{"compound": "KNa2LaI6", "space_group": "R3, No. 146", "method": "GGA-PBEsol", "remark": "without LO-TO splitting", "highest Γ-point phonon frequency [cm^-1]": 152}
{"compound": "SrMg2Zn2", "space_group": "I4/mmm", "method": "PET-MAD-S 1.6 (machine-learned potential)", "formation energy from the elements [eV per atom]": -0.21}
{"compound": "SrCdOSe", "space_group": "P63mc, No. 186", "method": "HSE", "computed E_g (direct) [eV]": 2.481, "direction-averaged hole mass m_h (harmonic mean) [mₑ]": 0.434}
{"compound": "KLi2SeCl", "space_group": "I4mm", "method": "r²SCAN", "formation energy from the elements [eV per atom]": -1.68}
{"compound": "Y2BiO2", "space_group": "I4/mmm, No. 139", "method": "HSE12s", "average volume per atom [Å³/atom]": 20.0}
{"compound": "B2 NiMn", "system": "[110] axis strained by +1.6%, remaining dimensions unchanged", "method": "GGA-PBEsol", "lowest optical phonon frequency at Γ (imaginary shown as negative) [cm^-1]": 244.2}
{"compound": "InGa5B2Sb8", "space_group": "R3m", "method": "GGA-PBEsol", "remark": "without LO-TO splitting", "highest Γ-point phonon frequency [cm^-1]": 545}
{"compound": "velikite (Cu2HgSnS4)", "system": "(001) plane strained biaxially by +1.5%", "method": "r²SCAN", "lattice strain perpendicular to the (001) planes [%]": -2.013}